| Compound | Symmetry | Case | Method | Remark | ⁷³Ge A-tensor principal component with the smallest absolute value [MHz] | ⁷³Ge principal hyperfine coupling constant of intermediate magnitude [MHz] | ⁷³Ge A-tensor eigenvalue of largest magnitude [MHz] |
|---|---|---|---|---|---|---|---|
| diamond-cubic Ge | Fd-3m | B on Ge's site next to a vacancy of Ge, at the measured lattice, charge 0, spin 1/2, about Cs symmetry, nucleus: Ge with 4 Ge at 2.45 to 2.46 Å, 4.09 Å from the atom with the most spin | HSE | sensitive to the k-mesh; rough, as it's sensitive to the k-mesh; the isotropic part lacks core polarization | -11.4 | -11.7 | -17.7 |
| tetragonal GeO₂ | - | H interstitial complexed with a N dopant on an O site (Hᵢ–N_O), charge +1, spin 1/2, about Cs symmetry, nucleus: Ge with 5 O at 1.82 to 2.05 Å and 1 N at 1.90 Å, 1.9 Å from the atom with the most spin, mean of 2 alike | HSE | the isotropic part lacks core polarization | 20.9 | 21.1 | 22.5 |
| zinc-blende SiGe | F-43m | vacancy of Si, an ordered alloy, charge -2, spin 1, about C3v symmetry, nucleus: Ge with 4 Si at 2.40 to 2.42 Å, 4.12 Å from the atom with the most spin, mean of 6 alike | HSE | the ground state is unsure; the isotropic part lacks core polarization | -3.97 | -4.09 | -6.83 |